First-principles data

| crystal | space group | functional | Seebeck coefficient without doping at 300 K on which both models agree [μV/K] |
|---|---|---|---|
| NiHf3S6 | R-3 | derived from Boltzmann transport at a constant relaxation time (r²SCAN's bands fitted to HSE06's, with spin-orbit coupling), and from Boltzmann transport with scattering in proportion to the density of states (r²SCAN's bands fitted to HSE06's, with spin-orbit coupling) | -2 |